DFT results

We ran B3LYP-D4/C-PCM with no outer waters on the water-solvated [GaF2(OH)(H2O)3] complex (singlet octahedral complex) and found that its bond length d(Ga-F) is 1.866 angstrom, its Ga–O distance to the hydroxido ligand is 1.869 angstrom, its length of the shortest Ga–OH₂ bond is 2.109 angstrom and its longest Ga–OH2 bond length is 2.192 angstrom.

When a Mo atom occupying an Al lattice site (Mo_Al) in NiAl (Pm-3m) is calculated with DFT-PBEsol (remark: not checked against measurements), the defect formation energy relative to the lowest-energy Mo site at the Ni-rich limit where a native defect becomes spontaneous is 0.00 eV, the defect formation energy relative to the lowest-energy Mo site at the Al-rich limit where a native defect becomes spontaneous is 1.21 eV and the relative formation energy of Mo (most stable site = 0) at chemical potentials midway between the two limits is 0.21 eV.

When the reaction HNO3(g) + e⁻ → NO3(g) + H⁻(g) (parent molecule: nitric acid) is calculated with B2GP-PLYP-D3(BJ)//ωB97X-D3(BJ) (remark: not checked against measurements), the Eth (thermochemical, 0 K) is 3.80 eV.

We ran RPBE ΔSCF on r2SCAN+rVV10 geometries on a Cl atom (bonded to 3 Mo of the surface) of the adsorbed product of the step SiCl4 → SiCl3* + Cl* on adsorbate-free Mo (110) facet (θ = 0.89 nm⁻²) (remark: not checked against measurements; the product may have lower forms) and found that its Cl 2p3/2 CLS vs. Si-bonded Cl in gas-phase SiCl4 (WF of the adsorbate-free surface added) is -2.75 eV.

When NaCl-type AlN with Sc substituting 12.5% of the cations (zero pressure, one Al42Sc6N48 SQS) is calculated with HSE06 on r2SCAN+rVV10 geometries (remark: the same calculation in r2SCAN+rVV10 missed its lab check), the energy above the wurtzite phase is 223.8 meV per formula unit.

We ran PBE0-D3(BJ)//ωB97X-D3(BJ) on the gas-phase dissociation TiI3 → TiI2 + I (remark: not checked against measurements) and found that its bond strength (BDE, 0 K) is 2.91 eV.

We ran r2SCAN+rVV10 on yttrium-doped Hf0.5Zr0.5O2 in the polar Pca2_1 phase, Y on 6.25% of cation sites with compensating V_O on 1.56% of O sites ((111) film, in-plane biaxial strain 0%, a single quasi-random Hf15Zr15Y2O63 configuration) and found that its ECN of Y is 6.4, its average first-shell bond length of Y is 2.258 angstrom, its ECN of Hf is 6.7, its average first-shell bond length of Hf is 2.132 angstrom, its ECN of Zr is 6.6 and its average first-shell bond length of Zr is 2.142 angstrom.

We ran r2SCAN+rVV10 on the reaction SiMe3(NMe2) → SiMe3* + NMe2* (dissociative adsorption) on Ru(0001), with a quarter layer of O in hcp hollows (2×2) (1.01 nm² cell) and found that its q_Bader of the reacting Ru atom at the TS is 0.37 e, its q_Bader of the reacting Si atom at the TS is 2.99 e and its q_Bader of the reacting N atom at the TS is -1.11 e.